{"formula": "SrCuIn2", "sg": "Cmcm", "xc": "r²SCAN", "mean Bader charge on strontium atoms [e]": 1.35, "mean Bader charge on copper atoms [e]": -0.60, "mean Bader charge on indium atoms [e]": -0.37}
{"formula": "SnSc2K2Se6", "sg": "C2/m, No. 12", "xc": "r2SCAN+rVV10", "mean Bader charge on potassium atoms [e]": 0.81, "mean Bader charge on scandium atoms [e]": 1.82, "mean Bader charge on tin atoms [e]": 1.43, "mean Bader charge on selenium atoms [e]": -1.12}
{"formula": "C28H26Mn2N4O10", "sg": "P-1", "xc": "r2SCAN+rVV10", "mean Bader charge on nitrogen atoms [e]": -1.36, "mean Bader charge on hydrogen atoms [e]": 0.17, "mean Bader charge on manganese atoms [e]": 1.54, "mean Bader charge on carbon atoms [e]": 0.39, "mean Bader charge on oxygen atoms [e]": -1.29}
{"formula": "K6GeBr8", "sg": "R-3", "xc": "r2SCAN+rVV10", "mean Bader charge on potassium atoms [e]": 0.84, "mean Bader charge on germanium atoms [e]": 1.00, "mean Bader charge on bromine atoms [e]": -0.76}
{"formula": "Ru2PdCsO8", "sg": "C2/m, No. 12", "xc": "r²SCAN", "mean Bader charge on cesium atoms [e]": 0.92, "mean Bader charge on palladium atoms [e]": 1.30, "mean Bader charge on ruthenium atoms [e]": 2.12, "mean Bader charge on oxygen atoms [e]": -0.81}
{"formula": "AgYYbS3", "sg": "C2/m, No. 12", "xc": "r²SCAN", "mean Bader charge on silver atoms [e]": 0.34, "mean Bader charge on ytterbium atoms [e]": 1.61, "mean Bader charge on yttrium atoms [e]": 1.98, "mean Bader charge on sulfur atoms [e]": -1.31}
{"formula": "VW2Mo5", "sg": "I4/mmm", "xc": "r²SCAN", "mean Bader charge on vanadium atoms [e]": 0.81, "mean Bader charge on tungsten atoms [e]": -0.21, "mean Bader charge on molybdenum atoms [e]": -0.08}
{"formula": "La6Si2BiTe3", "sg": "C2/m, No. 12", "xc": "r2SCAN+rVV10", "mean Bader charge on lanthanum atoms [e]": 1.56, "mean Bader charge on silicon atoms [e]": -1.92, "mean Bader charge on bismuth atoms [e]": -1.55, "mean Bader charge on tellurium atoms [e]": -1.33}